{"compound": "FeCo3B4", "space_group": "Pm", "method": "DFT (r2SCAN)", "principal EFG component V_zz at the Fe site [×10²¹ V/m²]": -4.00, "η of the EFG at Fe": 0.31}